Simulation summary

According to HSE06@PBE, Ba2YTaF12 [C222] has a computed minimum direct band gap of 7.368 eV.
At the DFT-LDA level, orthorhombic V2TiWO8 [Cmmm] shows a V/N of 10.0 Å3/atom.
At the HSE06@PBE level, Au8O3S [P-42m] shows a computed band gap Eg of 1.46 eV.
At the SevenNet-0 (machine-learned potential) level, tetragonal IrScSi3 [I4mm] shows a bulk modulus B0 of 130 GPa.
In the lab, unstrained PbI2 (hexagonal, P-3m1) shows a band gap of 2.3 eV (300 K, direct). According to PBE0, 2H-PbI2 [P-3m1] (biaxially strained by +1.5% in the (0001) plane) has a computed minimum direct band gap of 3.519 eV.
According to HSE, trigonal InScN2 [P3m1] has a computed band gap Eg of 2.31 eV.
According to GGA-PBEsol, a 2D sheet of InGe2SbS5 (remark: doubtful) has a CBM depth below vacuum of 5.34 eV.
According to SevenNet-l3i5 (machine-learned potential), orthorhombic SnZrSr2O6 [Amm2] has a ΔHf of -2.70 eV per atom.